* dangling bond of O3≡Si• type near the SiO2/Si0.75Ge0.25(001) interface (Si0.75Ge0.25 strained to Si), 3.6 Å into the amorphous SiO2 from interface 2, total charge 0, reaction: Si• + NH3 → Si-NH2 + H: RPBE (remark: one path at one site in one model; the bonds that change differ from those named; an end point may not be fully relaxed; the products have a lower arrangement; not checked against measurements) relative energy of the final state (zero: separated neutral dangling bond and NH3 gas molecule) 0.44 eV
* dangling bond of O3≡Si• type near the SiO2/Si0.5Ge0.5(001) interface (Si0.5Ge0.5 strained to Si), 3.6 Å into the amorphous SiO2 from interface 2, total charge 0, reaction: Si• + NH3 → Si-NH2 + H: LC-ωPBE (remark: one path at one site in one model; the bonds that change differ from those named; an end point may not be fully relaxed; the products have a lower arrangement; not checked against measurements) relative energy of the final state (zero: separated neutral dangling bond and NH3 gas molecule) -0.08 eV